Computed values

Ni-decorated Σ5 (210)[001] symmetric tilt GB in face-centred cubic Al, interstitial, 2.8 solute atoms per nm² by r2SCAN -> shortest Ni–Al interatomic distance 2.40 Å, expansion normal to the boundary relative to the clean boundary 0.17 Å